DFT results

| compound | space group | system | method | result | measured |
|---|---|---|---|---|---|
| monoclinic Y4Hf3Zr3O18 | Cm, monoclinic | at 5 GPa | MS2 | calculated smallest direct gap 3.225 eV | - |
| hexagonal CsSrSb | P63/mmc, hexagonal | - | SCAN+rVV10 | calculated smallest direct gap 1.240 eV | - |
| triclinic C2H6N10S2 | P-1, triclinic | - | HSEsol | calculated smallest direct gap 3.425 eV | - |
| hexagonal Pb3Si3N8 | P-6, hexagonal | -0.8% biaxial strain in the (0001) plane | GW (G0W0@r2SCAN) | calculated smallest direct gap 1.247 eV | - |
| monoclinic Hg3Pb2S2Te3 | Cm, monoclinic | on the lattice of Cd2Hg3S2Te3 | DFT (PBEsol) | calculated smallest direct gap 0.295 eV | - |
| cubic Li6PO5F | F-43m, cubic | - | r2SCAN0 | calculated smallest direct gap 8.423 eV; median of the optical transition energies 15.09 eV | - |
| orthorhombic LuIn2Ga2N5 | Immm, orthorhombic | - | HSE06 hybrid DFT | calculated smallest direct gap 1.742 eV | - |
| monoclinic Zn4S2SeTe | Pm, monoclinic | -2.4% biaxial strain in the (001) plane, other dimensions held | HSE06 hybrid DFT | calculated smallest direct gap 1.692 eV; orientationally averaged effective hole mass (harmonic average) 0.335 m_0; E_strain 12.80 meV/atom; average of the two in-plane principal stresses (tension taken as positive) -3.927 GPa | - |
| He | P63/mmc | - | HSE06+D3 | calculated smallest direct gap 20.51 eV | - |
| trigonal NaLi2LaP2 | P-3m1, trigonal | - | DFT (PBEsol) | calculated smallest direct gap 1.081 eV | - |
| AgGaSe2 | P42/m | on the lattice of AgAlSe2 | WC | calculated smallest direct gap 2.510 eV | unstrained AgGaSe2 (I-42d): band gap 1.83 eV (direct) |
| cubic NaPb4Ta3O12 | Im-3m, cubic | - | DFT-LDA | calculated smallest direct gap 2.173 eV | - |